Simulation summary

crystal & symmetry & case & theory & remark & result \\
\hline
VSi2 & P6222 & C40 structure, in shear on (0001) along [01-10], other stresses relaxed & DFT (PBEsol) & - & true shear stress (at 21% shear strain) 23.4 GPa; true shear stress (at 22.8% shear strain) 22.6 GPa; true shear stress (at 24.5% shear strain) 19.2 GPa \\
HfB2 & P6/mmm & F trapped at a vacancy of B, F next to 3 Hf and 4 B, including the vacancy's formation, F taken from F2 gas, removed B referred to the pure element & r²SCAN+rVV10 on rescaled r²SCAN geometries & not checked against measurements & solution energy (without zero-point energy) 2.71 eV; solution energy (with zero-point energy from r2SCAN) 2.77 eV \\
OH-terminated GaN(0001) with H$_{2}$O replacing OH on one in four of the top Ga atoms & - & F atom (in F6Mo; bonded to Mo; accepting an H bond from O; one of 4 alike) of reacted MoF6 (turned into F6MoO (with O from the slab, on Ga)), θ = 0.95 nm⁻² & HSE06 ΔSCF on r²SCAN+rVV10 geometries & its lab check passed, but had no case like this; the slab has an unscreened polarization field; the surface is metastable, as it has a lower form; the slab's own field lowers the top's lines by roughly 0.2 eV against the substrate's; other products may be lower & core-level F 1s binding energy (from the vacuum level of the adsorbate-free surface, calibrated to one measured line) 689.88 eV \\
hexagonal La2O3 & P-3m1 & Y on La's site, charge +1, spin 1/2, about C1 symmetry, nucleus: O with 1 Y at 2.26 Å and 3 La at 2.38 to 2.52 Å, 2.96 Å from the atom with the most spin & PBEsol on HSE06 geometries & - & isotropic ¹⁷O hyperfine coupling a -5.16 MHz; axial ¹⁷O hyperfine coupling b (A∥ = a + 2b) -14.0 MHz; quadrupole coupling eQVzz/h of ¹⁷O -1.98 MHz; net spin on the atom (in its Voronoi cell) 0.092 electrons \\
amorphous oxide of In and Ga in the atomic ratio 2:1 & - & In atom (with a share of the trapped electrons; neighbours O at 2.18, 2.22, 2.37, 2.38 and 2.52 Å; nearest metal Ga at 2.72 Å; 3.42 Å from the defect) at an O vacancy holding one H (charge -1; as H on metal; the missing O was bonded to 2 In and 1 Ga; nearest metals Ga at 1.9 Å, In at 2.1 Å, In at 2.3 Å, In at 3.2 Å and Ga at 3.3 Å) & LAK ΔSCF on r²SCAN geometries & not checked against measurements; a learned potential made the glass; metals trap two of the electrons, and in HSE06 such forms are almost never as stable as charge +1; without the cell's charged background, about 0.2 eV higher per unit of positive charge & core-level In 3d binding-energy shift (relative to its element's mean in the defect-free film) -0.22 eV \\
zinc blende AlN doped with 16.7% Fe on the cation sites & - & relaxed lattice parameters and positions (zero stress), one Al$_{40}$Fe$_{8}$N$_{48}$ SQS, no configurational averaging & DFT (r2SCAN) & not checked against measurements; an electronic state is unsure & lattice constant a 4.400 Å \\
amorphous oxide of In and Ga in the atomic ratio 1:2 & - & In atom (bonded to 5 O; 3.76 Å from the defect) at an O vacancy holding one H (charge -1; as H on metal; the missing O was bonded to 3 In and 1 Ga; nearest metals Ga at 1.8 Å, In at 2.2 Å, In at 2.4 Å, In at 2.7 Å and Ga at 2.8 Å) & HSE06 on r²SCAN geometries & such values missed their lab check, which had only other elements; a learned potential made the glass; metals trap two of the electrons, and in HSE06 such forms are almost never as stable as charge +1; includes a lasting rearrangement of the glass & quadrupole coupling C_Q of ¹¹⁵In -244 MHz \\
the aqueous equilibrium [Rh(H2O)6]³⁺ + C2H3N3 ⇌ [Rh(C2H3N3)(H2O)5]³⁺ + H2O & - & ligand, in any protonation state: 1,2,4-triazole & r²SCAN-D4/SMD//B3LYP-D4 with 12 explicit outer waters & the same calculation in ωB97M-V/SMD missed its lab check; the method's mean absolute error on like measurements is 2.9 log units & log10 of the binding constant at 25 °C 10.4 \\
CO adsorbed on tetragonal SrTiO$_{3}$(001) with a hydroxylated SrO termination carrying 3.3 OH shared between two Sr atoms and 3.3 lattice OH per square nanometre & - & not dissociated, surface concentration 0.83E14 cm-2 & ωB97M-V//r²SCAN+rVV10 & not checked against measurements; the real surface's reconstruction is left out; the surface is metastable, as it has a lower form; a bond of the surface opens & adsorption energy (negative if bound) -0.06 eV \\
W(110) with one threefold-site O atom per two top-layer W atoms (2×1 periodicity) & - & Cl atom (in Cl3Ti; bonded to Ti, and to 2 W of the surface) of the adsorbed product of the step TiCl4 → TiCl3* + Cl*, θ = 0.88 nm⁻² & PBEsol ΔSCF on r²SCAN+rVV10 geometries & not checked against measurements; the product may have lower forms & core-level Cl 2p3/2 binding-energy shift (relative to Cl bonded to Ti in gaseous TiCl4, after adding the adsorbate-free surface's work function) -1.95 eV \\
single ruthenium adatom on copper (111) subjected to 1.5% in-plane biaxial compression & - & - & transition-state theory on PBEsol with r²SCAN+rVV10's prefactor & not checked against measurements; only a scale, as the barrier is under 3 kT & rate per path of hopping in the easiest direction (25 °C) 6.8e+11 s⁻¹; rate per path of hopping in the easiest direction (100 °C) 8.3e+11 s⁻¹; rate per path of hopping in the easiest direction (250 °C) 1e+12 s⁻¹; rate per path of hopping in the easiest direction (400 °C) 1.2e+12 s⁻¹ \\
ZrO$_{2}$ (polar orthorhombic, Pca2_1) co-doped with La on 6.25% and Sc on 6.25% of cation sites, with charge-compensating vacancies on 3.12% of the O sublattice & - & stress-free, single Zr$_{28}$La$_{2}$Sc$_{2}$O$_{62}$ special quasirandom structure, collective polarization reversal through the Pbcm intermediate with oxygen crossing the cation planes & DFT (r2SCAN) & not checked against measurements; a more distorted form of the stress-free polar phase is lower & switching barrier 135.2 meV per formula unit; energy of the reversed state relative to the start, with the dopants left in place -6.7 meV per formula unit; spontaneous polarization (half the charge switched along c) 69.1 μC/cm² \\
vacancy on the Si site near the interface of SiO$_{2}$ on the polar faces of 4H-polytype SiC, model 4 & - & 1.3 Å into the 4H-SiC from interface 2, the C face, (000-1), of 4H-SiC against SiO2, at a site bonded to 4 C, Fermi level at the VBM of 4H-SiC, against Si & DFT (r2SCAN) & one site in one model; the defect moves or rebonds away from this site; not checked against measurements & formation energy (charge -1) 5.89 eV; formation energy (charge -2) 9.04 eV \\
As vacancy close to the GaAs(110)/HfO$_{2}$ interface & - & at 7.1 Å into GaAs off interface 1, the GaAs (110) upper face bordering HfO$_{2}$, with bonds to 4 Ga & hybrid DFT (HSE06) & one site in one model; the defect moves or rebonds away from this site & net spin moment (charge state -3) 0.00 μB; shortest distance across the vacancy, Ga-Ga (charge state -3) 2.40 Å \\
oxygen vacancy near the a-La$_{2}$O$_{3}$/a-HfO$_{2}$ interface & - & distance to interface 2 = 0.4 Å, in a-HfO$_{2}$, nearest neighbors 3 × Hf, 1 × La & hybrid DFT (HSE06) & one site in one model & net spin moment (charge state +2) 0.00 μB; shortest distance across the vacancy, Hf-La (charge state +2) 3.87 Å \\
gas-phase dissociative ionization e⁻ + AuMe(PMe3) → AuMe⁺ + PMe3 + 2 e⁻ & - & - & CCSD(T)//ωB97X-D3(BJ) & not checked against measurements & thermochemical threshold energy at 0 K 11.46 eV \\
Co_Si substitutional defect at the Σ5 (210)[001] symmetric tilt GB in NiSi$_{2}$ (fluorite) & - & most favorable segregation site, 1 solute per 1.30 nm² & DFT (r2SCAN) & - & shortest Co-Si distance from the solute 2.29 Å; shortest Co-Ni distance from the solute 2.47 Å; Bader charge of the Co solute -0.28 e; Hirshfeld magnetic moment of the Co solute 0.00 μB; Voronoi volume of the Co solute 12.6 Å³ \\
near-interface H interstitial at Al$_{2}$O$_{3}$ on In$_{0.5}$Ga$_{0.5}$As(110) & - & 0.1 Å into the amorphous Al2O3 from interface 2, the lower (110) face of In0.5Ga0.5As against Al2O3, bonded to 1 As at charge +1, bonded to 1 As at charge -1 & hybrid DFT (HSE06) & one site in one model; not converged with the cell's size; this method missed its lab check & transition level above valence band of In0.5Ga0.5As (+1/-1) 0.38 eV; transition level below conduction band of In0.5Ga0.5As (+1/-1) 0.14 eV; transition level above valence band of amorphous Al2O3 (+1/-1) 3.66 eV; transition level below conduction band of amorphous Al2O3 (+1/-1) 1.78 eV \\
bare Pt(111) & - & ordered monolayer of the phosphonic acid C8H19O3P (R-PO(OH)2 → RPO3* + H2, R = octyl), 5 molecules per nm², 1 per cell & rev-vdW-DF2 & this kind of calculation missed its lab check; such changes were mostly too negative & change in work function on coating -1.78 eV \\
monoclinic HfO$_{2}$(001), bare and reconstructed & - & one impact of a neutral 25 eV Ar atom, normal incidence aimed 1.65 Å from one O and 1.17 Å from another, these lying 0.1 Å and 1.7 Å below the top respectively, slab at 0 K, host's highest atom as depth zero with negative values above it & r²SCAN molecular dynamics & the total energy wasn't well conserved; one trajectory, not a mean & kinetic energy of the slab (at 1.2 fs) 0.00 eV; kinetic energy of the slab (at 7.1 fs) 0.00 eV; kinetic energy of the slab (at 13 fs) 0.02 eV; kinetic energy of the slab (at 19 fs) 0.31 eV; kinetic energy of the slab (at 25.2 fs) 1.64 eV; kinetic energy of the slab (at 31.8 fs) 3.27 eV \\
polar orthorhombic (Pca21) ZrO$_{2}$ with La on 6.25% of the cation sites and compensating vacancies on 1.56% of the O sites & - & Zr$_{30}$La$_{2}$O$_{63}$ SQS (one configuration), (111) film strained biaxially by +1%, collective polarization reversal, anions crossing the cation planes, Pbcm-mediated & DFT (r2SCAN) & the same calculation in r2SCAN+rVV10 missed its lab check; real films switch at far lower fields & intrinsic coercive field from the path's steepest slope (forward) 15.8 MV/cm; intrinsic coercive field from the path's steepest slope (backward) 14.8 MV/cm \\
4H-SiC & - & substitutional S on the C site next to a C interstitial, at the k site of the C sublattice, magnetization 1 μB (charge state +3) and 0 μB (charge state +2), metastable geometry in charge state +2 & hybrid DFT (HSE06) & the pair isn't bound at some charges; other motions may carry the capture; such barriers missed their lab check, and real ones can be far lower & Marcus capture barrier (electron capture at charge +3) 1.05 eV \\
ZnS in the cubic F-43m structure with 6.25% of the Zn atoms replaced by Al (1.6×10²¹ cm⁻³) & - & neutral dopants in a periodic supercell, undoped r2SCAN lattice parameters & DFT (r2SCAN) & not checked against measurements & change from spin-orbit coupling in the Fermi level's depth in the band (undoped host with as many electrons in rigid bands) 0.000 eV \\
aqueous half-reaction [WOF2(OH)2]⁻ + H2O + e⁻ ⇌ [WF2(OH)4]²⁻ & - & - & r²SCAN-D4/SMD//B3LYP-D4 with 12 explicit outer waters & the method's mean absolute error on like measurements is 0.30 V & standard reduction potential vs SHE -1.38 V \\
titanium aluminum carbide (Ti$_{2}$AlC) & No. 194 & substitutional La on the Al site & DFT (r2SCAN) & not checked against measurements & solution energy (against bulk La and bulk Al) 2.02 eV \\
alpha-Al$_{2}$O$_{3}$ & - & substitutional C on the O site next to a H interstitial, spin-polarized, total moment 1 μB at charge state 0 and 0 μB at charge state -1 & HISS & - & mass-weighted displacement ΔQ between the charge states (0/-1) 1.63 amu^½ Å; largest displacement of an atom between the charge states (0/-1) 0.59 Å \\
the reaction Ta(CH3)3Cl2* → Ta(CH3)3Cl* + Cl* on Si-terminated TaSi2(10-12) precovered with 7.9 Cl per nm² & - & 1.53 nm² cell & r²SCAN+rVV10//rev-vdW-DF2 & the same calculation in rev-vdW-DF2 missed its lab check on clean surfaces' barriers; the surface itself rearranges; the layer rearranges into a lower form than its reference; the layer has a lower arrangement that the search missed; counts from the reactant's rearranged layer; the top may be too high, as its layer is in a higher form than the reactant's; may include a further rebuilding of the surface; no saddle was found on the path & energy of the proposed path's top above the adsorbed reactant 1.29 eV \\
the aqueous cleavage of the Ge-O bond of Ge(OH)3-OSiH3 (a cluster model of SiGe's oxide) by HF2⁻ & - & 6 further explicit waters, etchant at 1 mol/L, associative path & ωB97M-V/SMD//B3LYP-D4 & this method missed its lab check & electronic energy of the reactant complex relative to the separated reactants -48.5 kJ/mol; electronic energy of the first transition state relative to the separated reactants (Ge-F forms) -37.6 kJ/mol; electronic energy of the intermediate relative to the separated reactants (adduct) -60.2 kJ/mol; electronic energy of the second transition state relative to the separated reactants (Ge-O breaks and H transfer) -28.4 kJ/mol; electronic energy of the product complex relative to the separated reactants -74.9 kJ/mol \\
molybdenum carbide (MoC) & No. 187 & Cd diffusion via vacancies, substitutional on the C site, paired with V_C & optB86b-vdW on r²SCAN geometries & not checked against measurements; the host rearranges differently round the pair and the lone vacancy & solute-vacancy binding energy (positive if they attract) 0.59 eV \\
zinc selenide (ZnSe) & - & substitutional Ge on the Zn site, q = +2, n$_{def}$ = 1 × 10²⁰ cm⁻³, no scattering by free carriers & PBEsol (partly with r²SCAN force constants) + T-matrix and Boltzmann transport & the same calculation in r2SCAN missed its lab check on dopants that give free carriers; the defect's scattering is probably a little low; the change in the bonds probably reaches beyond the atoms calculated & mean phonon-defect scattering rate (0.5 THz) 0.021 ns⁻¹; mean phonon-defect scattering rate (1 THz) 0.37 ns⁻¹; mean phonon-defect scattering rate (1.5 THz) 9.1 ns⁻¹; mean phonon-defect scattering rate (2 THz) 59 ns⁻¹; mean phonon-defect scattering rate (3 THz) 28 ns⁻¹ \\
P2O5-SiO2 glass with an atomic ratio Si:P of 8:1 (model composition Si$_{32}$P$_{4}$O$_{74}$) & - & reaction Si-O + CH3OH → Si-OCH3 + H-O of one molecule with one Si-O bond, local geometry of one 1.63 Å bond selected for an energetically low transition state: target Si linked to 4 O, outgoing O to 1 P and 1 Si at 155° relative to the reacting bond & rev-vdW-DF2 on r²SCAN+rVV10 geometries & not checked against measurements; the glass is a bond-switching model & energy of the molecule beside the bond before it reacts (relative to the free gas and the empty glass) -0.38 eV \\
Ta adatom on bare TiC(100) & - & - & transition-state theory on RPBE with r²SCAN+rVV10's prefactor & the same calculation in r2SCAN+rVV10 missed its lab check on barriers & rate per path of hopping in the easiest direction (25 °C) 2.6e-06 s⁻¹; rate per path of hopping in the easiest direction (100 °C) 0.013 s⁻¹; rate per path of hopping in the easiest direction (250 °C) 230 s⁻¹; rate per path of hopping in the easiest direction (400 °C) 52000 s⁻¹ \\